DFT (r2SCAN) predicts that LaNiO<sub>3</sub> in No. 74 ((001)-plane biaxial strain: -4.5%) (remark: doubtful) has a ΔE vs. the undeformed cell of 49.90 meV per atom. PET-OMat-S (machine-learned potential) gives DyRuNi in Imma (-3.6% biaxial strain in the (100) plane, other dimensions held) a ΔE vs. the undeformed cell of 42.86 meV per atom and an average of the two in-plane principal stresses (tension taken as positive) of -12.80 GPa. r2SCAN+D3(BJ) predicts that La<sub>2</sub>AsN in No. 123 (+2.4% uniaxial deformation along [110]) has a ΔE vs. the undeformed cell of 6.944 meV per atom and a uniaxial tensile stress (negative in compression) of 3.706 GPa. DFT (r2SCAN) predicts that L12 Fe3Pt in Pm-3m (+4.5% uniaxial strain along [110]) (remark: doubtful) has a ΔE vs. the undeformed cell of -20.48 meV per atom. SevenNet-0 (machine-learned potential) gives Rb2NbBr2I4 in C2/m (+1% uniaxial strain along [100]) a ΔE vs. the undeformed cell of 0.082 meV per atom and a uniaxial tensile stress (negative in compression) of 0.062 GPa. SevenNet-l3i5+D3(BJ) (machine-learned potential) gives Ca2NbN3 in C2/c (-2% biaxial strain in the (010) plane) a ΔE vs. the undeformed cell of 5.916 meV per atom and an average of the two in-plane principal stresses (tension taken as positive) of -3.082 GPa. DFT-PBEsol predicts that Pb<sub>6</sub>CdSTe<sub>6</sub> in No. 160 ((0001) in-plane biaxial strain of +1%, no out-of-plane cell relaxation) has a ΔE vs. the undeformed cell of 1.944 meV per atom and an average of the two in-plane principal stresses (tension taken as positive) of 1.027 GPa. DFT-PBEsol predicts that orthorhombic cesium lead tribromide (+1% uniaxial deformation along [001]) has a ΔE vs. the undeformed cell of 0.187 meV per atom and a uniaxial tensile stress (negative in compression) of 0.169 GPa. r2SCAN50 predicts that TlCu<sub>3</sub>Se<sub>2</sub> in No. 12 ((001)-plane biaxial strain: -1.5%) has a ΔE vs. the undeformed cell of 1.340 meV per atom and an average of the two in-plane principal stresses (tension taken as positive) of -0.712 GPa. PET-MAD-S 1.6 (machine-learned potential) predicts that ScCuPb in P-62m (+1.6% biaxial strain in the (10-10) plane) has a ΔE vs. the undeformed cell of 4.431 meV per atom and an average of the two in-plane principal stresses (tension taken as positive) of 2.258 GPa. rev-vdW-DF2 gives monoclinic Sb2SSeTe in C2/m (under biaxial strain of -2% in the (100) plane) a ΔE vs. the undeformed cell of 6.320 meV per atom and an average of the two in-plane principal stresses (tension taken as positive) of -1.810 GPa. DFT-PBEsol gives stannite-type Cu<sub>2</sub>CdSnTe<sub>4</sub> (uniaxially strained by +3% along [110], zero transverse strain) a ΔE vs. the undeformed cell of 6.230 meV per atom and a uniaxial tensile stress (negative in compression) of 2.321 GPa. MACE-MPA-0 (machine-learned potential) predicts that ordered Cd<sub>0.8</sub>Hg<sub>0.2</sub>Se<sub>0.4</sub>Te<sub>0.6</sub> in No. 160 (+1.2% uniaxial deformation along [11-20]) has a ΔE vs. the undeformed cell of 0.543 meV per atom and a uniaxial tensile stress (negative in compression) of 0.423 GPa. DFT (r2SCAN) predicts that KTaO3 in Pm-3m (+0.5% biaxial strain in the (110) plane) has a ΔE vs. the undeformed cell of 0.709 meV per atom and an average of the two in-plane principal stresses (tension taken as positive) of 2.082 GPa. MACE-MPA-0 (machine-learned potential) gives SrO<sub>2</sub> (strontium peroxide) in No. 139 (+2% uniaxial deformation along [100]) a ΔE vs. the undeformed cell of 2.424 meV per atom and a uniaxial tensile stress (negative in compression) of 2.683 GPa. SevenNet-0 (machine-learned potential) gives PdNiPtSi2 in Pmc21 (+2.4% biaxial strain in the (100) plane) (remark: doubtful: it relaxed to a cell whose proportions differ from the given one's by over 8%) a ΔE vs. the undeformed cell of 11.01 meV per atom and an average of the two in-plane principal stresses (tension taken as positive) of 5.750 GPa. PET-OMat-S (machine-learned potential) gives ScTiPd6 in P4/mmm (+2% biaxial strain in the (001) plane, other dimensions held) a ΔE vs. the undeformed cell of 12.67 meV per atom and an average of the two in-plane principal stresses (tension taken as positive) of 6.189 GPa. Stillinger-Weber (force field) predicts that HgZn5S5Se in P3m1 (-2.4% uniaxial strain along [0001]) has a ΔE vs. the undeformed cell of 3.697 meV per atom and a uniaxial tensile stress (negative in compression) of -2.392 GPa. rigid-ion Morse (force field) predicts that orthorhombic perovskite BTO (under +3% shear between [010] and [100]) (remark: doubtful) has a ΔE vs. the undeformed cell of 4.703 meV per atom and a stress in shear of 3.918 GPa. PET-OMAD-S+D3(BJ) (machine-learned potential) predicts that C<sub>18</sub>H<sub>10</sub>Cl<sub>2</sub>O<sub>2</sub>S<sub>2</sub> in No. 2 (-0.75% uniaxial deformation along [100]) has a ΔE vs. the undeformed cell of 0.035 meV per atom and a uniaxial tensile stress (negative in compression) of -0.082 GPa. PET-OMat-S (machine-learned potential) gives ScRhCoSi2 in C2 (-1% uniaxial strain along [100]) a ΔE vs. the undeformed cell of 1.123 meV per atom and a uniaxial tensile stress (negative in compression) of -2.500 GPa. PET-MAD-S 1.6 (machine-learned potential) predicts that Ag2CdSiS3Te in Cm (+2.4% biaxial strain in the (001) plane) has a ΔE vs. the undeformed cell of 4.310 meV per atom and an average of the two in-plane principal stresses (tension taken as positive) of 1.177 GPa. CHGNet 0.3.0 (machine-learned potential) predicts that CoNi<sub>5</sub>O<sub>8</sub> in No. 216 ((111)-plane biaxial strain: +2%) has a ΔE vs. the undeformed cell of 3.339 meV per atom and an average of the two in-plane principal stresses (tension taken as positive) of 2.402 GPa. DFT-PBEsol predicts that antiperovskite Ca<sub>3</sub>SnO in No. 221 (-0.75% uniaxial deformation along [111]) has a ΔE vs. the undeformed cell of 0.529 meV per atom and a uniaxial tensile stress (negative in compression) of -0.953 GPa.